First-principles data

CrMnIrGe (chromium manganese iridium germanide) in F4̄3m was studied in DFT (r2SCAN), where its avg. Bader vol. (Cr) equals 10.9 Å^3, its avg. Bader vol. (Mn) equals 10.4 Å^3, its avg. Bader vol. (Ir) equals 19.7 Å^3 and its avg. Bader vol. (Ge) equals 13.8 Å^3. Within DFT (r2SCAN), LiLa2Al3 in R-3m is found to have an avg. Bader vol. (Li) of 3.7 Å^3, an avg. Bader vol. (La) of 25.6 Å^3 and an avg. Bader vol. (Al) of 27.0 Å^3. Within r2SCAN+U, CoAlF5 in C2/m is found to have an avg. Bader vol. (Co) of 9.9 Å^3, an avg. Bader vol. (Al) of 3.0 Å^3 and an avg. Bader vol. (F) of 13.7 Å^3. W₂MoSe₂S₄ in P3m1 was studied in r2SCAN+rVV10, where its avg. Bader vol. (W) equals 12.9 Å^3, its avg. Bader vol. (Mo) equals 13.3 Å^3, its avg. Bader vol. (Se) equals 24.3 Å^3 and its avg. Bader vol. (S) equals 21.9 Å^3. Within r2SCAN+rVV10, CsYTeSe in R3m is found to have an avg. Bader vol. (Cs) of 38.6 Å^3, an avg. Bader vol. (Y) of 16.1 Å^3, an avg. Bader vol. (Te) of 46.4 Å^3 and an avg. Bader vol. (Se) of 40.4 Å^3. K₃SbBr₆ in P2₁/c was studied in r2SCAN+rVV10, where its avg. Bader vol. (K) equals 22.0 Å^3, its avg. Bader vol. (Sb) equals 20.2 Å^3 and its avg. Bader vol. (Br) equals 43.1 Å^3. Y₈GeSb₄Se₃ in R3̄m was studied in r2SCAN+rVV10, where its avg. Bader vol. (Y) equals 16.5 Å^3, its avg. Bader vol. (Ge) equals 35.9 Å^3, its avg. Bader vol. (Sb) equals 40.3 Å^3 and its avg. Bader vol. (Se) equals 33.5 Å^3. CaNi2RhB in P4/mmm was studied in DFT (r2SCAN), where its avg. Bader vol. (Ca) equals 11.4 Å^3, its avg. Bader vol. (Ni) equals 13.8 Å^3, its avg. Bader vol. (Rh) equals 18.5 Å^3 and its avg. Bader vol. (B) equals 7.8 Å^3. Within DFT (r2SCAN), intermetallic Mn₄Rh₅Zn in P4/mmm is found to have an avg. Bader vol. (Mn) of 10.3 Å^3, an avg. Bader vol. (Rh) of 17.1 Å^3 and an avg. Bader vol. (Zn) of 10.7 Å^3. Within DFT (r2SCAN), intermetallic Y₂HfRh₅Ga₂ in P4/mbm is found to have an avg. Bader vol. (Y) of 14.3 Å^3, an avg. Bader vol. (Hf) of 13.7 Å^3, an avg. Bader vol. (Rh) of 20.9 Å^3 and an avg. Bader vol. (Ga) of 12.3 Å^3. Within DFT (r2SCAN), Re4Ge7 in P-4c2 is found to have an avg. Bader vol. (Re) of 16.9 Å^3 and an avg. Bader vol. (Ge) of 14.3 Å^3. Within r2SCAN+rVV10, C12H24N3O12Tb in R3 is found to have an avg. Bader vol. (N) of 13.1 Å^3, an avg. Bader vol. (H) of 4.5 Å^3, an avg. Bader vol. (Tb) of 13.2 Å^3, an avg. Bader vol. (C) of 6.9 Å^3 and an avg. Bader vol. (O) of 15.8 Å^3. Within r2SCAN+rVV10, CsNaZrSe3 in Cmcm is found to have an avg. Bader vol. (Cs) of 41.4 Å^3, an avg. Bader vol. (Na) of 9.6 Å^3, an avg. Bader vol. (Zr) of 14.8 Å^3 and an avg. Bader vol. (Se) of 42.3 Å^3. Within DFT (r2SCAN), intermetallic Sc₄PdGaAl₂ in R3̄m is found to have an avg. Bader vol. (Sc) of 12.0 Å^3, an avg. Bader vol. (Pd) of 27.1 Å^3, an avg. Bader vol. (Ga) of 26.2 Å^3 and an avg. Bader vol. (Al) of 25.0 Å^3. intermetallic Sc₆Au₅Ga in Cmmm was studied in DFT (r2SCAN), where its avg. Bader vol. (Sc) equals 11.2 Å^3, its avg. Bader vol. (Au) equals 28.3 Å^3 and its avg. Bader vol. (Ga) equals 23.2 Å^3. Within DFT (r2SCAN), intermetallic TiTa₂Nb in Fm3̄m is found to have an avg. Bader vol. (Ti) of 11.4 Å^3, an avg. Bader vol. (Ta) of 20.8 Å^3 and an avg. Bader vol. (Nb) of 18.3 Å^3. Ti₃Ni₄As₄ (titanium nickel arsenide) in I4̄2m was studied in DFT (r2SCAN), where its avg. Bader vol. (Ti) equals 9.9 Å^3, its avg. Bader vol. (Ni) equals 13.9 Å^3 and its avg. Bader vol. (As) equals 21.6 Å^3. Within DFT (r2SCAN), intermetallic Y₁₀RuAl₃ in P6₃/mmc is found to have an avg. Bader vol. (Y) of 22.9 Å^3, an avg. Bader vol. (Ru) of 37.2 Å^3 and an avg. Bader vol. (Al) of 36.6 Å^3. Within DFT (r2SCAN), Ti3Ta2Nb2 in C2/m is found to have an avg. Bader vol. (Ti) of 13.8 Å^3, an avg. Bader vol. (Ta) of 22.8 Å^3 and an avg. Bader vol. (Nb) of 18.7 Å^3. intermetallic YNi₂Ga₃ in P6/mmm was studied in DFT (r2SCAN), where its avg. Bader vol. (Y) equals 15.7 Å^3, its avg. Bader vol. (Ni) equals 15.0 Å^3 and its avg. Bader vol. (Ga) equals 16.2 Å^3. Within DFT (r2SCAN), intermetallic La₂Sn₃ in P1̄ is found to have an avg. Bader vol. (La) of 25.3 Å^3 and an avg. Bader vol. (Sn) of 33.6 Å^3. Cs₃ScU₂Se₆ (cesium scandium uranium selenide) in C2/m was studied in r2SCAN+rVV10, where its avg. Bader vol. (Cs) equals 37.0 Å^3, its avg. Bader vol. (Sc) equals 11.5 Å^3, its avg. Bader vol. (U) equals 22.9 Å^3 and its avg. Bader vol. (Se) equals 36.5 Å^3. Within DFT (r2SCAN), intermetallic TmAu₂ in I4/mmm is found to have an avg. Bader vol. (Tm) of 14.0 Å^3 and an avg. Bader vol. (Au) of 23.0 Å^3. Within DFT (r2SCAN), CrPd2Cu2 in C2/m is found to have an avg. Bader vol. (Cr) of 10.8 Å^3, an avg. Bader vol. (Pd) of 16.4 Å^3 and an avg. Bader vol. (Cu) of 12.1 Å^3.